crystal; space group; system; theory; remark; result
Si(100)-(2×1), with one H on each dimer atom; -; "In atom (in Cl3In; bonded to 3 Cl, and to Si of the surface) of reacted InCl3 (inserted into a surface Si-Si bond), coverage 0.85 per nm²"; r2SCAN ΔSCF on r2SCAN+rVV10 geometries; "its lab check passed, but had no case like this; its calibration, in a metal, may not carry over; other products may be lower"; BE(In 3d5/2) relative to E_vac of the surface prior to adsorption (single-line experimental calibration) 449.63 eV
bare (10-10) surface of GaN; -; ordered monolayer of the thiol C18H38S (R-SH → RS* + H*, R = octadecyl, H* on a surface anion), 4.06 molecules/nm², 2 per cell; rev-vdW-DF2; "this kind of calculation missed its lab check; such tilts were far too large"; mean chain tilt from the substrate normal 46 degrees
aqueous cleavage of the Si-O bond of Si(OH)3-OAs(OH)2 (a cluster model of arsenic-doped oxide) by water (helped by H3PO4); -; with 3 extra explicit water molecules and 1 M etchant, via an associative route other than the lowest route identified; PBE0-D3(BJ)/SMD//B3LYP-D4; this method missed its lab check; Δ‡G at 25 °C (greatest increase from the reactants or any preceding local minimum) 76.4 kJ/mol
the gas-phase reaction SnCl3Br → SnCl2Br + Cl; -; -; CCSD(T)//PBE0-D3(BJ); -; bond strength as the dissociation enthalpy at T = 298 K 343.3 kJ/mol
reaction SiHF₂Br(g) + e⁻ → SiF₂Br⁻(g) + H(g); -; -; CCSD(T)//ωB97X-D3(BJ); not checked against measurements; thermochemical threshold at 0 K 1.34 eV
amorphous SiO₂ surface bearing 4.1 OH groups per nm²; -; "H2 adsorbed on a full inhibitor layer of hexamethyldisilazane (bound by SiMe3(NHSiMe3) + H* → SiC3H9* + SiC3H11N; 2.8 per nm²), 1.45 nm² of surface per supercell"; HSE06-D3(BJ)//r2SCAN+rVV10; "r2SCAN+rVV10 missed its lab check on layers' densities and losses; one patch of a glass that a learned potential made; the slab has a lower form"; ΔE_ads for the molecularly adsorbed state (negative = stable) -0.05 eV
gaseous CFBrI; -; name: bromofluoroiodomethyl radical; ωB97M-V without VV10//ωB97X-D3(BJ); -; dipole moment μ 0.74 D
MgO; Fm-3m; Fe on Mg's site, charge +1, 5 unpaired electrons; HSE06; -; isotropic on-site force constant of Fe 16.3 eV/Å²